compound & space group & case & method & result \\
\hline
tetragonal Ag$_{2}$CdS$_{4}$Ti & #82 & using the MgAg$_{2}$TiS$_{4}$ cell parameters & r2SCAN & min. optical phonon freq. at Γ (imag. as negative) 23.65 1/cm; mean electronic dielectric constant ε$_{∞}$ 7.358; polarization-averaged long-wavelength refractive index 2.713 \\
hexagonal SnTi$_{2}$ & #194 & - & r2SCAN & min. optical phonon freq. at Γ (imag. as negative) 78.97 1/cm \\
TaPd & P4/nmm & +1.6% uniaxial strain along [100] & r2SCAN & min. optical phonon freq. at Γ (imag. as negative) 130.9 1/cm \\
rhombohedral CuZn$_{5}$ & #155 & - & HISS & min. optical phonon freq. at Γ (imag. as negative) 97.93 1/cm \\